DFT results

Formula & Case & Method & Remark & Result \\
\hline
amorphous indium zinc oxide with an atomic In:Zn ratio of 1:2 & O atom (bonded to 2 In and 1 Zn; to 3 In and 1 Zn without the defect; 3.85 Å from the defect) at interstitial H (charge +1; as a hydroxyl; nearest metals Zn at 2.4 Å, Zn at 2.5 Å, Zn at 2.5 Å, In at 2.6 Å and Zn at 2.6 Å) & LAK on r2SCAN geometries & such values missed their lab check; a learned potential made the glass; the sign means little, as η is near 1 & ¹⁷O quadrupolar coupling constant C_Q -2.05 MHz \\
a-InGaZnO (In:Ga:Zn = 2:3:1) & O atom (bonded to 3 In and 1 Zn at 1.98 to 2.33 Å), non-defective cell, melt-quench realization 8 & LAK on r2SCAN geometries & such values missed their lab check; a learned potential made the glass & ¹⁷O quadrupolar coupling constant C_Q 2.91 MHz \\
amorphous In-Ga-Zn oxide (In:Ga:Zn = 3:2:1) & O atom (bonded to 1 In and 2 Ga at 1.85 to 2.17 Å), defect-free, quenched sample 7 & LAK on r2SCAN geometries & such values missed their lab check; a learned potential made the glass & ¹⁷O quadrupolar coupling constant C_Q 5.03 MHz \\
amorphous indium gallium oxide with an atomic In:Ga ratio of 2:1 & O atom (bonded to 2 In and 1 Ga; 3.67 Å from the defect) at an O vacancy (charge +2; the missing O was bonded to 4 In; nearest metals In at 2.2 Å, In at 2.3 Å, In at 2.3 Å, In at 2.5 Å and In at 3.6 Å) & DFT (r2SCAN) & such values missed their lab check; a learned potential made the glass & ¹⁷O quadrupolar coupling constant C_Q 3.54 MHz; asymmetry parameter η of the electric field gradient tensor 0.54 \\
amorphous Ga-Zn oxide (Ga:Zn = 1:2) & O atom (bonded to 1 Ga and 2 Zn; 2.76 Å from the defect) at interstitial H (charge -1; as H on metal; nearest metals Ga at 1.5 Å, Ga at 2.6 Å, Zn at 2.9 Å, Zn at 3.0 Å and Ga at 3.1 Å) & DFT (r2SCAN) & such values missed their lab check; a learned potential made the glass; usually not the lowest form at this charge; includes a lasting rearrangement of the glass & ¹⁷O quadrupolar coupling constant C_Q 5.72 MHz; asymmetry parameter η of the electric field gradient tensor 0.11 \\
amorphous indium gallium oxide with an atomic In:Ga ratio of 1:2 & O atom (bonded to 3 In; to 3 In and 1 Ga without the defect; 2.15 Å from the defect) at an O vacancy holding one H (charge +1; as H on metal; the missing O was bonded to 3 In and 1 Ga; nearest metals Ga at 1.9 Å, In at 2.1 Å, In at 2.3 Å, In at 2.7 Å and In at 3.6 Å) & LAK on r2SCAN geometries & such values missed their lab check; a learned potential made the glass & ¹⁷O quadrupolar coupling constant C_Q 4.48 MHz \\
amorphous In-Ga-Zn oxide (In:Ga:Zn = 1:2:1) & O atom (bonded to 1 In and 2 Ga; 2.73 Å from the defect) at interstitial H (charge -1; as a hydroxyl; nearest metals Ga at 2.4 Å, Zn at 2.6 Å, In at 3.0 Å, Ga at 3.1 Å and Ga at 3.5 Å) & DFT (r2SCAN) & such values missed their lab check; a learned potential made the glass; it may ionize in a larger cell; metals trap two of the electrons, and in HSE06 such forms are almost never as stable as charge +1 & ¹⁷O quadrupolar coupling constant C_Q 5.60 MHz; asymmetry parameter η of the electric field gradient tensor 0.52 \\
amorphous In-Ga oxide (In:Ga = 3:1) & O atom (bonded to 1 In and 2 Ga; 2.88 Å from the defect) at an O vacancy (charge +2; the missing O was bonded to 2 In and 1 Ga; nearest metals Ga at 2.3 Å, In at 2.5 Å, In at 2.5 Å, Ga at 2.6 Å and In at 2.9 Å) & LAK on r2SCAN geometries & such values missed their lab check; a learned potential made the glass; the sign means little, as η is near 1 & ¹⁷O quadrupolar coupling constant C_Q 3.91 MHz \\
a-InGaZnO (In:Ga:Zn = 1:3:6) & O atom (bonded to 1 Ga and 3 Zn; 2.56 Å from the defect) at an O vacancy holding one H (charge -1; as H on metal; the missing O was bonded to 4 Zn; nearest metals Zn at 1.6 Å, Zn at 1.8 Å, Zn at 1.8 Å, Zn at 2.3 Å and Zn at 3.1 Å) & LAK on r2SCAN geometries & such values missed their lab check; a learned potential made the glass; metals trap two of the electrons, and in HSE06 such forms are almost never as stable as charge +1 & ¹⁷O quadrupolar coupling constant C_Q -3.31 MHz \\
a-InGaZnO (In:Ga:Zn = 5:1:3) & O atom (bonded to 2 In and 1 Ga; 3.93 Å from the defect) at interstitial H (charge -1; as H on metal; nearest metals In at 1.8 Å, In at 2.0 Å, Zn at 2.5 Å, Zn at 2.7 Å and In at 2.9 Å) & LAK on r2SCAN geometries & such values missed their lab check; a learned potential made the glass; usually not the lowest form at this charge & ¹⁷O quadrupolar coupling constant C_Q 3.58 MHz \\
a-InGaZnO (In:Ga:Zn = 1:1:2) & O atom (bonded to 2 In and 1 Zn; to 3 In and 1 Zn without the defect; 2.65 Å from the defect) at two interstitial H from a split H2 (charge 0; as one H on metal and a hydroxyl; the metals nearest to either H are Zn at 1.6 Å, Zn at 2.5 Å, In at 2.6 Å, In at 2.6 Å and In at 2.8 Å) & DFT (r2SCAN) & such values missed their lab check; a learned potential made the glass & ¹⁷O quadrupolar coupling constant C_Q 4.19 MHz; asymmetry parameter η of the electric field gradient tensor 0.46 \\
amorphous gallium zinc oxide with an atomic Ga:Zn ratio of 5:1 & O atom (bonded to 3 Ga at 1.83 to 1.98 Å), non-defective cell, melt-quench realization 8 & r2SCAN with semicore states & such values missed their lab check; a learned potential made the glass & ¹⁷O quadrupolar coupling constant C_Q 6.09 MHz \\
amorphous In-Ga-Zn oxide (In:Ga:Zn = 10:1:1) & O atom (bonded to 3 In; 2.82 Å from the defect) at an O vacancy (charge 0; the missing O was bonded to 4 In; nearest metals In at 1.5 Å, In at 1.9 Å, In at 2.4 Å, In at 2.6 Å and In at 3.7 Å) & LAK on r2SCAN geometries & such values missed their lab check; a learned potential made the glass; includes a lasting rearrangement of the glass & ¹⁷O quadrupolar coupling constant C_Q 3.70 MHz \\
amorphous In-Zn oxide (In:Zn = 2:1) & O atom (bonded to 4 In and 1 Zn at 2.08 to 2.42 Å), defect-free, quenched sample 5 & LAK on r2SCAN geometries & such values missed their lab check; a learned potential made the glass & ¹⁷O quadrupolar coupling constant C_Q 2.40 MHz \\
a-InGaZnO (In:Ga:Zn = 3:1:1) & O atom (neighbours Ga at 1.90 Å (which has 4 O), In at 2.08 Å (5 O), In at 2.19 Å (6 O); 2.47 Å from the defect) at interstitial H (charge -1; as H on metal; nearest metals Zn at 1.6 Å, Ga at 1.8 Å, In at 3.1 Å, In at 3.3 Å and In at 3.3 Å) & DFT (r2SCAN) & such values missed their lab check; a learned potential made the glass; usually not the lowest form at this charge & ¹⁷O quadrupolar coupling constant C_Q 4.94 MHz; asymmetry parameter η of the electric field gradient tensor 0.51 \\
amorphous gallium zinc oxide with an atomic Ga:Zn ratio of 2:1 & O atom (bonded to 3 Ga; 3.86 Å from the defect) at interstitial H (charge -1; as H on metal; nearest metals Ga at 1.6 Å, Ga at 2.7 Å, Zn at 3.0 Å, Zn at 3.0 Å and Ga at 3.1 Å) & LAK on r2SCAN geometries & such values missed their lab check; a learned potential made the glass; usually not the lowest form at this charge & ¹⁷O quadrupolar coupling constant C_Q 3.75 MHz \\
a-InGaZnO (In:Ga:Zn = 4:2:3) & O atom (bonded to 4 In; 3.73 Å from the defect) at an O vacancy holding one H (charge -1; as H on metal; the missing O was bonded to 1 In, 1 Ga and 2 Zn; nearest metals Zn at 1.6 Å, Ga at 1.7 Å, Zn at 2.0 Å, In at 2.6 Å and Zn at 3.2 Å) & LAK on r2SCAN geometries & such values missed their lab check; a learned potential made the glass; it may ionize in a larger cell; metals trap two of the electrons, and in HSE06 such forms are almost never as stable as charge +1 & ¹⁷O quadrupolar coupling constant C_Q 2.18 MHz \\
amorphous indium gallium oxide with an atomic In:Ga ratio of 1:5 & O atom (bonded to 2 Ga; to 3 Ga without the defect; 2.95 Å from the defect) at an O vacancy (charge 0; the missing O was bonded to 1 In and 2 Ga; nearest metals Ga at 1.4 Å, In at 1.7 Å, Ga at 2.6 Å, Ga at 3.5 Å and Ga at 3.5 Å) & LAK on r2SCAN geometries & such values missed their lab check; a learned potential made the glass; includes a lasting rearrangement of the glass & ¹⁷O quadrupolar coupling constant C_Q -5.85 MHz \\
a-InGaZnO (In:Ga:Zn = 2:1:3) & O atom (bonded to 1 In and 3 Zn at 1.97 to 2.10 Å), non-defective cell, melt-quench realization 7 & LAK on r2SCAN geometries & such values missed their lab check; a learned potential made the glass & ¹⁷O quadrupolar coupling constant C_Q -2.83 MHz \\
a-InGaZnO (In:Ga:Zn = 1:3:2) & O atom (bonded to 1 In and 2 Ga at 1.85 to 2.32 Å), non-defective cell, melt-quench realization 6 & r2SCAN with semicore states & such values missed their lab check; a learned potential made the glass & ¹⁷O quadrupolar coupling constant C_Q 5.77 MHz \\
amorphous In-Ga-Zn oxide (In:Ga:Zn = 1:4:1) & O atom (bonded to 1 In and 2 Ga at 1.85 to 2.14 Å), defect-free, quenched sample 5 & LAK on r2SCAN geometries & such values missed their lab check; a learned potential made the glass & ¹⁷O quadrupolar coupling constant C_Q 5.32 MHz \\
amorphous In-Ga-Zn oxide (In:Ga:Zn = 4:1:1) & O atom (bonded to 2 In and 1 Zn; 3.27 Å from the defect) at an O vacancy (charge +2; the missing O was bonded to 3 In; nearest metals In at 2.3 Å, In at 2.5 Å, In at 2.8 Å, In at 3.0 Å and In at 3.1 Å) & LAK on r2SCAN geometries & such values missed their lab check; a learned potential made the glass & ¹⁷O quadrupolar coupling constant C_Q 3.96 MHz \\
amorphous gallium zinc oxide with an atomic Ga:Zn ratio of 1:5 & O atom (bonded to 4 Zn; 3.08 Å from the defect) at interstitial H (charge -1; as H on metal; nearest metals Zn at 1.7 Å, Zn at 1.8 Å, Zn at 2.9 Å, Zn at 3.0 Å and Ga at 3.1 Å) & HSE06 on r2SCAN geometries & such values missed their lab check; a learned potential made the glass; usually not the lowest form at this charge & ¹⁷O quadrupolar coupling constant C_Q 2.64 MHz \\
amorphous In-Ga-Zn oxide (In:Ga:Zn = 2:1:1) & O atom (bonded to 3 In and 1 Zn; 3.48 Å from the defect) at an O vacancy with one H 2.1 Å away (charge -1; as H on metal; the missing O was bonded to 2 In and 1 Ga; the metals nearest to the vacant site are Ga at 1.5 Å, In at 1.7 Å, In at 2.3 Å, Ga at 3.8 Å and In at 3.9 Å) & HSE06 on r2SCAN geometries & such values missed their lab check; a learned potential made the glass; metals trap two of the electrons, and in HSE06 such forms are almost never as stable as charge +1 & ¹⁷O quadrupolar coupling constant C_Q -2.24 MHz \\